Calculated properties

DFT-r2SCAN run on amorphous InGaZnO4 (a-InGaZnO4), Zn atom (bonded to 5 O; 3.07 Å from the defect) at interstitial H (charge +1; as a hydroxyl; nearest metals Zn at 2.3 Å, In at 2.5 Å, Zn at 2.6 Å, Ga at 2.6 Å and Zn at 2.8 Å) (remark: such values missed their lab check; a learned potential made the glass; the sign means little, as η is near 1) finished: C_Q (e²qQ/h) of ⁶⁷Zn = -17.0 MHz, ηQ = 0.97